DFT results

| formula | space group | method | result |
|---|---|---|---|
| NbSiSb | P4/nmm, tetragonal | rev-vdW-DF2 | net magnetic moment μ 0.00 μB/atom |
| ThRu | Cmcm, orthorhombic | r2SCAN | V/N 22.3 Å³/atom |